Simulation summary

According to PBE0@PBE, SnSSe (space group R3m, no. 160) (+0.8% uniaxial strain along [1-100]) has a calculated direct gap E_g,dir of 1.950 eV.
According to rev-vdW-DF2, magnesium zinc scandium oxide (MgZnSc4O8) (space group F-43m, no. 216) (+1.2% uniaxial strain along [001]) has a calculated direct gap E_g,dir of 3.506 eV.
At the HSE06@PBE level, As2S3 (space group P-1) (-1.5% uniaxial strain along [100]) shows a calculated direct gap E_g,dir of 2.675 eV. As measured, unstrained As2S3 (phase not stated) has a smallest direct gap of 2.9 eV (single crystal, 10 K, strong direct-transition edge, optical absorption).
According to HSE, a sheet of gallium selenide (GaSe) has a calculated direct gap E_g,dir of 2.723 eV.